Simulation summary

| Crystal | Symmetry | System | Theory | Remark | Result |
|---|---|---|---|---|---|
| zinc-blende GaP | F-43m | O on P's site next to interstitial H, charge +2, Cs symmetry, local vibrational mode: the highest of 4, mainly a stretch of O-H | r²SCAN | - | single-mode anharmonic fundamental ν01 3379 cm^-1; anharmonic first-overtone frequency 6541 cm^-1; anharmonic fundamental wavenumber with deuterium substituted for hydrogen 2501 cm^-1; anharmonicity-corrected H/D isotopic wavenumber ratio 1.351; relative anharmonic correction to the harmonic frequency -5.6 % |
| In-site-doped In₂O₃ (Ia-3) with [Re]/([Re] + [In]) = 3.12% (9.5×10²⁰ cm⁻³) | - | neutral dopants periodically arranged on sites of symmetry -3 with 6-fold oxygen coordination, undoped lattice constants from r2SCAN, SOC omitted | TASK on r²SCAN geometries | not checked against measurements | doped-to-undoped band velocity ratio at the Fermi surface, corrected for supercell band folding 0.97; unfolded spectral weight at the Fermi level 97 %; rhenium admixture in the band at the Fermi energy 1.8 %; contribution of the replaced host atom to the band at the Fermi surface before doping 1.7 % |
| TMS-functionalized α-cristobalite SiO₂(101) with 2.4 O-TMS and 2.4 OH per nm² | - | C atom (in a molecule with no bond to the surface; bonded to 2 H and 2 C; one of 2 alike) of intact adsorbed 3-hexyne, θ = 0.61 nm⁻² | r²SCAN on r²SCAN+rVV10 geometries | one of several forms of this termination; at best metastable, as a reacted form is lower | initial-state Bader charge of C (no core hole) 0.16 e; Bader charge of C with the core hole (hole charge included) -1.10 e; increase in the adsorbate's Bader electron population with the core hole (an overestimate of the charge transfer) 0.08 |
| Al₃Zr | I4/mmm, no. 139 | self-supporting film (orientation (001), thickness 2.8 nm), D0₂₃ structure, symmetric Al-terminated slab of 19 layers, cut 2.14 Å above the next layer containing both Al and Zr | PBEsol on rescaled r²SCAN geometries | - | density of states at the Fermi level 0.394 states/(eV atom) |
| fluorinated bixbyite Y2O3(111), with 9.3 F per nm² | - | recoil ejection of O from the surface, kick along the outward normal to the O atom, which has 3 O-Y bonds to the surface and lies 0.35 Å below the highest atom, 1.94 nm² cell at 0 K, one trajectory after a recoil of 10.97 eV | r²SCAN molecular dynamics | - | site-projected magnetic moment of the O (atomic spheres) at 4.75 fs 0.00 Bohr magnetons; site-projected magnetic moment of the O (atomic spheres) at 9.96 fs 0.00 Bohr magnetons; site-projected magnetic moment of the O (atomic spheres) at 15.02 fs 0.00 Bohr magnetons; site-projected magnetic moment of the O (atomic spheres) at 22.42 fs 0.69 Bohr magnetons; site-projected magnetic moment of the O (atomic spheres) at 31.33 fs 0.97 Bohr magnetons; site-projected magnetic moment of the O (atomic spheres) at 39.61 fs 1.02 Bohr magnetons |
| dissociation of adsorbed Si₂H₆ into 2 adsorbed SiH₃ on the Si-terminated NiSi₂(111) surface precovered with 15.6 Ni per nm² | - | surface cell area 1.15 nm² | optB88-vdW//rev-vdW-DF2 | the same calculation in rev-vdW-DF2 missed its lab check on clean surfaces' barriers; the surface itself rearranges; it binds differently on the clean surface | transition-state energy relative to that on the clean surface, both referenced to the gas phase -2.23 eV |
| MgZnSe2 | P-4m2 | interstitial Pd, an ordered alloy | HSE06 | - | distance between Pd and its nearest neighbor Zn in the +2 charge state 2.75 Å; distance between Pd and its nearest neighbor Zn in the +1 charge state 2.65 Å; distance between Pd and its nearest neighbor Se in the 0 charge state 2.67 Å |
| MgAl₂O₄ spinel | - | point defect Ca(Al) | HSE06 | a lower state may be missing; not checked against measurements | 300 K emission peak width (FWHM) for capture of a CBM electron by the 0 charge state 0.72 eV |
| hydroxylated (11̄02)-oriented α-Al₂O₃ slab with 4.1 singly coordinated and 4.1 bridging OH groups per nm² | - | Cl atom (bonded to Al of the surface; accepting an H bond from O) of reacted HCl (split into Cl (on Al) and H (on O)), θ = 0.82 nm⁻² | HSE06 ΔSCF on r²SCAN+rVV10 geometries | not checked against measurements; other products may be lower | Cl 2p3/2 binding energy minus that of Cl bonded to H in gaseous HCl -3.96 eV |
| rock-salt TaC | - | point defect Rh(Ta) | r²SCAN | not checked against measurements | relaxation volume -0.6 Å³; slope of the defect formation energy versus biaxial strain in the (001) plane (tensile positive) 22 meV/%; slope of defect formation energy vs. axial tensile strain, uniaxial stress in the [100] direction 9 meV/% |
| amorphous-phase TiSi₂O₆ | - | one NH3 molecule, at rest in the lowest-energy site of one cell, centered 2.16 Å from the nearest atom of the pristine glass, shortest contact N–Ti 2.27 Å | r²SCAN+rVV10 | a learned potential made the glass; bonds of the glass change | largest harmonic wavenumber of the guest species with the host immobilized 3520 cm^-1; 2nd highest harmonic vibrational wavenumber of the guest in the rigid glass 3480 cm^-1; rigid-host harmonic frequency ω of guest mode 3 (in descending order of frequency) 3400 cm^-1; 4th highest harmonic normal-mode frequency of the gas species with the glass network fixed 1640 cm^-1; 5th highest harmonic normal-mode frequency of the gas species with the glass network fixed 1620 cm^-1; 6th highest harmonic normal-mode frequency of the gas species with the glass network fixed 1220 cm^-1 |
| zincite (ZnO) | - | point defect Co(Zn), neutral charge state, spin moment 3 μB, defect density 1×10²⁰ cm⁻³, within the RTA at 300 K | HSE06 (partly with r²SCAN force constants) + T-matrix and Boltzmann transport | the same calculation in r2SCAN missed its lab check; leaves out scattering by the defect's spin or reorientation; the change in the bonds probably reaches beyond the atoms calculated | 50% accumulation frequency of the lattice thermal conductivity 2.2 THz; phonon mean free path at 50% cumulative thermal conductivity 170 nm |
| gas-phase silylation Rh(EtCp)(cod) + SiH4 → Rh(SiH3)(cod) + EtCpH | - | EtCpH: 1-ethylcyclopentadiene, cod: 1,5-cyclooctadiene | ωB97X-D3(BJ) | - | first reactant's reacting Rh–C bond length 2.21 Å; MBO(Rh–C) for the reacting bond in the first reactant 1.80; Hirshfeld partial charge on the Rh atom of the first reactant 0.35 e; length of the reacting H–Si bond in the second reactant 1.48 Å; Mayer bond order of the second reactant's reacting hydrogen–silicon bond 0.96 |
| the reaction SiH4* → SiH3* + H* on Si-terminated tetragonal MoSi2(112) precovered with 3.6 (Cp) per nm² | - | 1.65 nm² cell | harmonic transition-state theory on optB88-vdW//rev-vdW-DF2 | the same calculation in rev-vdW-DF2 missed its lab check on clean surfaces' barriers; the barrier may be too high, as the path starts above the reactants' lowest state; the layer rearranges into a higher form than its reference, and a lower one may exist; the search may have missed a lower arrangement of the layer | 200 °C forward rate constant, log10(k/s⁻¹) -0.3; 300 °C forward rate constant, log10(k/s⁻¹) 1.7; 400 °C forward rate constant, log10(k/s⁻¹) 3.0; log₁₀ of the reaction probability per gas-surface collision at 300 °C, without blocking by the layer -10.1 |
| reaction ZrCpCl3* + Si* → ZrCpCl2* + SiCl* on Si-terminated ZrSi2(021) (axes c < a < b) | - | - | optB88-vdW//rev-vdW-DF2 | this method puts whole depositions too far uphill | energy of reaction with all species adsorbed separately -0.50 eV |
| A-La₂O₃ | - | F(O)–Hf(La), charge -1, spin 1/2, on the O site with 6 La at a mean 2.73 Å, about C1 symmetry, nucleus: La with 7 O at 2.32 to 2.73 Å, 3.85 Å from the atom with the most spin | HSE06 | the cell is far too small for this state | atomic spin population (Voronoi partitioning) 0.004 electrons; d-projected spin magnetization within the atom's PAW sphere 0.002 electrons; f-projected spin magnetization within the atom's PAW sphere 0.002 electrons |
| amorphous oxide with a metal composition of In:Ga:Zn = 2:1:3 | - | O atom (neighbours Zn at 1.98 Å (which has 3 O), In at 2.09 Å (5 O), In at 2.18 Å (6 O), In at 2.18 Å (4 O); 2.59 Å from the defect) at an O vacancy holding one H (charge +1; as H on metal; the missing O was bonded to 2 In and 2 Zn; nearest metals Zn at 1.8 Å, In at 2.0 Å, In at 2.5 Å, Zn at 2.7 Å and In at 3.5 Å) | LAK ΔSCF on r²SCAN geometries | not checked against measurements; a learned potential made the glass; without the cell's charged background, about 0.2 eV higher per unit of positive charge | ΔEB(O 1s) with respect to the pristine-film O average 0.06 eV |
| gaseous IrO2(OH)2 | - | name: dihydroxodioxoiridium | binary-encounter-Bethe (BEB) theory on Hartree-Fock orbitals with an ωB97M-V threshold | not checked against measurements; its ionization threshold is unsure | σ_ion (total, electron impact, 10 eV) 0.00479 Å² |
| Ru(101̄0) with 1.1×10¹⁴ cm⁻² O adsorbed on the terrace | - | etch step *Ru + *O → RuO(g) (the Ru is an adatom, and takes O from the terrace), 0.92 nm² surface cell | r²SCAN+rVV10 | not checked against measurements; a structure isn't fully relaxed; its electronic state is in doubt; r2SCAN+rVV10's magnetism here may be an artefact; the open-shell product is less sure | reaction energy of the product desorption step 6.16 eV |
| reaction Si2H6* → SiH3SiH2* + H* on Si-terminated CoSi2(111) precovered with 2.7 Me-amd per nm² | - | 1.49 nm² cell, Me-amd: N,N'-dimethylacetamidinate | optB88-vdW//rev-vdW-DF2 | the same calculation in rev-vdW-DF2 missed its lab check on clean surfaces' barriers; the layer has a lower arrangement that the search missed | activation barrier relative to the adsorbed reactant 0.98 eV; energy of the activated complex relative to the reactant in the gas phase 0.07 eV |
| Cl_O in amorphous In-Ga-Zn-O (In:Ga:Zn = 3:1:1) | - | O site originally coordinated by Ga (1.83 Å) and two In (2.07 and 2.20 Å) | HISS | a learned potential made the glass; not checked against measurements; one site in one model; one of its charges may have a lower form; includes a lasting rearrangement of the glass | E_CBM - E(+/−) -1.21 eV |
| amorphous oxide with a metal composition of In:Ga:Zn = 2:3:1 | - | O atom (of a hydroxyl; neighbours In at 2.20 Å (which has 6 O), In at 2.22 Å (6 O); H at 0.974 Å; 0.97 Å from the defect) at interstitial H (charge +1; as a hydroxyl; nearest metals Ga at 2.6 Å, In at 2.7 Å, In at 2.7 Å, Zn at 3.2 Å and Ga at 3.2 Å) | r²SCAN | such values missed their lab check; a learned potential made the glass; includes a lasting rearrangement of the glass; the sign means little, as η is near 1 | ¹⁷O NMR quadrupolar coupling parameter C_Q -5.95 MHz; η (EFG) 0.91 |
| SiH₄ adsorbed on Ir(211) precovered with 1.6 hfac per nm² | - | 1.82 nm² cell, hfac: hexafluoroacetylacetonate | rev-vdW-DF2 | this method missed its lab check on clean surfaces; it may split as it lands | binding energy to the surface (negative if bound) -0.24 eV |
| zinc-blende GaAs | F4̄3m, no. 216 | As(Ga)–Ga(As), charge +1, spin 1/2, about Cs symmetry, nucleus: Ga with 1 Ga at 2.39 Å and 3 As at 2.45 to 2.47 Å, 2.39 Å from the atom with the most spin | DD-PBE0 on HSE06 geometries | probably depends on the cell's size; sensitive to the k-mesh; rough, as it's sensitive to the k-mesh; the isotropic part lacks core polarization | ⁶⁹Ga isotropic hyperfine coupling -43.7 MHz; ⁶⁹Ga anisotropic hyperfine parameter b (A∥ = a + 2b) -0.62 MHz |